Formula, Space group, Method, Average Bader volume of Ti [Å3], Average Bader volume of Ga [Å3], Average Bader volume of N [Å3]
GaTi3N, Pm-3m, r²SCAN, 11.1, 24.0, 11.4